Calculated properties

1. SrIrSiGe2 (Fmm2, #42): rMS-RPBEl (remark: doubtful: it includes the strain energy of another functional's geometry) energy of mixing from SrIrGe3 and SrIrSi3 in the I4mm structure 23.42 meV/atom